Computed values

When monoclinic ordered SnS<sub>0.5</sub>Se<sub>1.5</sub> in Cm, monoclinic is calculated with TPSS (remark: doubtful: it includes the strain energy of another functional's geometry), the formation energy per atom is -0.39 eV atom⁻¹.